| compound | space group | system | functional | remark | result |
|---|---|---|---|---|---|
| germanium-I | - | Li–Sn defect pair (Li(i)–Sn(Ge)), at the measured lattice, charge +1, C2v symmetry, local vibrational mode: the 3rd highest of 3 | r2SCAN | - | isotope shift of the harmonic wavenumber (⁶Li in place of ⁷Li at the defect's Li) 23.1 cm-1 |
| (B, N)-codoped rock-salt MgO (2 B replacing Mg, 2 N replacing O, 16 formula units) | - | lowest arrangement found, stress-free, space group Cc, pseudocubic axes a ≤ b ≤ c | PBEsol | not checked against measurements; the rock-salt cell is probably only metastable | lattice constant a 4.213 Å; lattice constant b 4.241 Å; lattice constant c 4.241 Å; volume per formula unit 18.94 Å³; largest deviation of a cell angle from 90° 0.7 degrees |
| zinc-blende ZnSe | F-43m | vacancy of Zn, net spin 1 μB at charge -1 and 0 μB at charge -2 | HISS | - | mass-weighted displacement ΔQ between the charge states (-1/-2) 4.36 amu^½ Å; largest displacement of an atom between the charge states (-1/-2) 0.30 Å |
| amorphous In-Ga oxide (In:Ga = 1:2) | - | Ga atom (bonded to 5 O at 1.85 to 2.18 Å), defect-free, quenched sample 8 | HSE06 on r²SCAN geometries | such values missed their lab check; a learned potential made the glass | quadrupole coupling C_Q of ⁷¹Ga 25.1 MHz |
| Al2O3 on the cation-terminated In0.5Ga0.5As(001) surface | - | Ga atom (bonded to 1 O at 1.83 Å and 2 As at 2.40 to 2.49 Å; 0.0 Å from the defect's centre; 0.8 Å into the In0.5Ga0.5As from the interface) at a Ga dangling bond (backed by two As and one O) (charge +1; 0.8 Å into the In0.5Ga0.5As from the interface) in a stack | PBEsol ΔSCF on HSE06 geometries | atoms' shifts narrowly missed their lab check; one small model of the interface; the alloy is an ordered stand-in | core-level Ga 2p binding-energy shift (relative to the mean line inside the In0.5Ga0.5As without the defect) 0.88 eV; initial-state part of the Ga 2p shift (relative to the mean line inside the In0.5Ga0.5As without the defect) 0.69 eV; final-state (screening) part of the Ga 2p shift (relative to the mean line inside the In0.5Ga0.5As without the defect) 0.19 eV |
| amorphous InGaZnO_x (In/Ga/Zn molar ratio 1/2/1) | - | O atom (bonded to 2 In and 2 Zn; 2.79 Å from the defect) at an O vacancy holding one H (charge +1; as H on metal; the missing O was bonded to 1 In and 2 Ga; nearest metals Ga at 1.8 Å, In at 2.3 Å, Zn at 2.8 Å, Zn at 2.8 Å and Zn at 3.1 Å) | HSE06 on r²SCAN geometries | such values missed their lab check; a learned potential made the glass; the sign means little, as η is near 1 | quadrupole coupling C_Q of ¹⁷O -2.03 MHz |
| cubic diamond (carbon) | - | C–Mg defect pair (C(i)–Mg(C)), global-minimum configuration found for each charge state | HSE06 | - | change in formation energy at a hydrostatic volume change of -1.5% (charge -2, Fermi level at the valence band top) 870 meV; change in formation energy at a hydrostatic volume change of +1.5% (charge -2, Fermi level at the valence band top) -854 meV; change in formation energy at -2% biaxial strain in the (001) plane in the most favourable orientation (charge -2, Fermi level at the valence band top) 781 meV; change in formation energy at +2% biaxial strain in the (001) plane in the most favourable orientation (charge -2, Fermi level at the valence band top) -2980 meV; change in formation energy at -1% strain under uniaxial stress along [110] in the most favourable orientation (charge -2, Fermi level at the valence band top) 108 meV; change in formation energy at +1% strain under uniaxial stress along [110] in the most favourable orientation (charge -2, Fermi level at the valence band top) -799 meV |
| a shorted capacitor of tetragonal (P4mm) KNbO3 (001) between VN(001) electrodes | - | 17 cation planes thick, ending in KO, rock-salt VN strained to fit the film, started as one domain, polarity named as it started, at the interface that the polarization points toward | r²SCAN+rVV10 | not checked against measurements; the film split into two opposed domains, so its polarization and field are only means | distance from the film's outermost cations to the electrode's first plane 2.66 Å; buckling of the electrode's first plane 0.82 Å; Bader charge of the nearer half of the electrode 2.81 e/nm²; mean Bader charge of the film's outermost O -1.08 e; greatest height of the film's O beyond its outermost cations 0.50 Å |
| orthorhombic-phase Hf0.5Zr0.5O2 with TiN(111) top and bottom electrodes and 5.6 O atoms added per nm² | - | Ti atom (bonded to 3 N at 2.08 to 2.09 Å and 2 O at 2.17 to 2.28 Å; 3.3 Å from the defect's centre; in the electrode's outer plane that the polarization points towards) at H on O's site (1.9 Å into the orthorhombic Hf0.5Zr0.5O2 from the electrode's outer plane that the polarization points towards) in a stack | r²SCAN ΔSCF | atoms' shifts narrowly missed their lab check; one small model of the interface; the oxide has a head-to-head domain wall | core-level Ti 2p3/2 binding energy (from the Fermi level, calibrated to one measured line) 454.72 eV; core-level Ti 2p binding-energy shift (relative to the mean line inside the electrode without the defect) -0.43 eV |
| the reaction CH3C(CH)NCCHN* → CH2C(CH)NCCHN* + H* on Co/Si-terminated CoSi2(110) | - | - | r²SCAN+rVV10//rev-vdW-DF2 | the same calculation in rev-vdW-DF2 missed its lab check | activation barrier from the adsorbed reactant 0.80 eV |
| bond-breaking step O3* → O2* + O* on oxygen-precovered ruthenium (10-15), 8.9 O nm⁻² | - | cell cross-section 1.35 nm^2 | r²SCAN+rVV10//rev-vdW-DF2 | the same calculation in rev-vdW-DF2 missed its lab check on clean surfaces' barriers; the layer rearranges into a higher form than its reference, and a lower one may exist; the search may have missed a lower arrangement of the layer; the barrier may be far too high, as the top wasn't joined to the reactant; any barrier to entering the layer is left out; no saddle, as the path falls straight to the products | energy of the proposed path's top relative to the gas-phase reactant -2.49 eV |
| indium zinc oxide (amorphous, 1 In per 2 Zn) | - | O atom (of a hydroxyl; neighbours Zn at 1.93 Å (which has 4 O), In at 2.27 Å (7 O), Zn at 2.36 Å (5 O); H at 0.986 Å; 0.99 Å from the defect) at interstitial H (charge -1; as a hydroxyl; nearest metals Zn at 2.2 Å, Zn at 2.4 Å, Zn at 2.5 Å, In at 2.7 Å and In at 2.7 Å) | LAK ΔSCF on r²SCAN geometries | a learned potential made the glass; metals trap two of the electrons, and in HSE06 such forms are almost never as stable as charge +1; includes a lasting rearrangement of the glass; without the cell's charged background, about 0.2 eV higher per unit of positive charge | core-level O 1s binding-energy shift (relative to its element's mean in the defect-free film) 0.81 eV |
| one Au adatom at the triangular-microfaceted B step of the Pd(111) surface | - | - | transition-state theory on PBEsol | the same calculation in r2SCAN+rVV10 missed its lab check on barriers; the program warned about an electronic state; the prefactor is assumed, and may be tenfold off | rate per path of descending the step by exchange (25 °C) 62000 s⁻¹; rate per path of descending the step by exchange (100 °C) 1.8e+06 s⁻¹; rate per path of descending the step by exchange (250 °C) 8.5e+07 s⁻¹; rate per path of descending the step by exchange (400 °C) 7.2e+08 s⁻¹ |
| gas-phase dissociative ionization e⁻ + Sc(iPr)Cl2 → Sc(iPr)Cl + Cl⁺ + 2 e⁻ | - | - | CCSD(T)//ωB97X-D3(BJ) | not checked against measurements | thermochemical threshold energy at 0 K 18.34 eV |
| amorphous HfO2 on amorphous InGaZn4O7 | - | O atom (bonded to 1 Ga at 1.85 Å and 3 Zn at 2.06 to 2.18 Å; 4.9 Å from the defect's centre; 5.9 Å into the amorphous InGaZn4O7 from the other interface) at an O vacancy (charge +2; 5.5 Å into the amorphous InGaZn4O7 from the interface) in a stack | PBEsol ΔSCF on HSE06 geometries | atoms' shifts narrowly missed their lab check; one small model of the interface; includes a wider rearrangement of the stack | core-level O 1s binding-energy shift (relative to the mean line inside the amorphous InGaZn4O7 without the defect) 0.51 eV; initial-state part of the O 1s shift (relative to the mean line inside the amorphous InGaZn4O7 without the defect) 0.44 eV; final-state (screening) part of the O 1s shift (relative to the mean line inside the amorphous InGaZn4O7 without the defect) 0.07 eV |
| InN (P63mc) with Si on 2.78% of the In sites (8.9×10²⁰ cm⁻³) | - | periodic array of neutral dopants, at the undoped r2SCAN lattice, no spin-orbit coupling | HSE06 on r²SCAN geometries | this method missed its lab check | calculated change in the band gap (undoped host with as many electrons in jellium) -0.088 eV; rise of the absorption edge (undoped host with as many electrons in jellium) 1.678 eV; optical effective mass (undoped host with as many electrons in jellium) 0.381 m_e; unscreened plasma energy (undoped host with as many electrons in jellium) 1.80 eV |
| reaction Al(dmap)I2* → AlI2* + dmap* on Al/Cu-terminated θ-CuAl2(101) | - | dmap: 1-dimethylamino-2-propoxide | rev-vdW-DF2 | an earlier saddle may be higher | Al-N distance in the transition state (breaking bond) 3.39 Å; magnitude of the transition state's imaginary frequency (rigid slab) 50 cm-1; net Bader charge on the adsorbate in the transition state -0.58 e; zero-point correction to the forward barrier -0.03 eV |
| transition state 2 of the Ge(SiH3)(OH)2-SiH3 + OH⁻ reaction in aqueous solution (Ge–Si scission, cluster model of SiGe) | - | 1 further explicit water, etchant at 1 mol/L, associative path; at this point: Ge-Si breaks | ωB97M-V/SMD//B3LYP-D4 | - | Ge-Si Wiberg bond order (bond to the leaving group) 0.16; intrinsic atomic orbital charge on the central Ge 1.28 e; intrinsic atomic orbital charge on the leaving Si -0.26 e |
| Si32P4O74 model of phosphosilicate glass with one phosphorus atom per eight silicon atoms | - | reaction P=O + H2 → P(H)-OH of one molecule with one P=O bond, attack on P with 4 O ligands, at one double bond of length 1.45 Å selected for a low TS, its O attached to 1 P | r²SCAN+rVV10 | barely checked against measurements; the glass is a bond-switching model; other bonds change too; probably about 0.2 eV too low, to judge by coupled cluster on molecules; the highest of 2 saddles; a higher saddle may lie on the way | transition-state energy (relative to the free gas and the empty glass) 1.67 eV; activation barrier (from the molecule's lowest state beside the bond) 1.51 eV |
| the gas-phase dissociation GeCl2(CO)⁻ (in loosely held pieces) → GeCl(CO) + Cl⁻ | - | - | ωB97M-V//ωB97X-D3(BJ) | not checked against measurements | dissociation energy at 0 K 1.68 eV |
| N2 on the (111) surface of rhodium precovered with 3.0 PF3 species per nm² | - | cell cross-section 1.01 nm^2 | rev-vdW-DF2 | this method missed its lab check on clean surfaces | adsorption energy (negative if bound) -0.66 eV; change in adsorption energy from the clean surface (positive if weaker) -0.03 eV |
| HCl adsorbed on Al-terminated Al3Ti(110) precovered with 11.4 Cl per nm² | - | 1.4 nm² cell | RPBE//rev-vdW-DF2 | the same calculation in rev-vdW-DF2 missed its lab check on clean surfaces; the surface itself rearranges; the layer rearranges into a lower form than its reference; an adsorbed state may be short-lived; the layer has a lower arrangement that the search missed; may include a further rebuilding of the surface | adsorption energy (negative if bound) 0.04 eV; change in adsorption energy from the clean surface (positive if weaker) 0.07 eV |
| regular Si-Si bond near the SiO2/relaxed Si0.25Ge0.75(001) interface | - | 0.7 Å into the Si0.25Ge0.75 from interface 2, total charge 0, reaction: Si-Si + H2O → Si-OH + H-Si | HISS + transition-state theory with a kT/h prefactor | one path at one site in one model; the bonds that change differ from those named; the reactants have a lower arrangement; not checked against measurements | log10 of the zero-point-corrected forward rate per second (at 125 °C) -11.3; log10 of the zero-point-corrected forward rate per second (at 400 °C) -1.2 |
| PF3* on Si-terminated PtSi(011) (b < a < c) at a preadsorbed Si coverage of 10.1 nm⁻² | - | cell cross-section 1.58 nm^2 | optB88-vdW//rev-vdW-DF2 | the same calculation in rev-vdW-DF2 missed its lab check on clean surfaces | adsorption energy (negative if bound) -0.36 eV |